Simulation summary

Q: What does HSEsol give for cubic HfB12 (Fm-3m, #225)?
A: The D(E) averaged from about 0.4 eV below to about 0.4 eV above E_F is 0.083 states/eV per atom.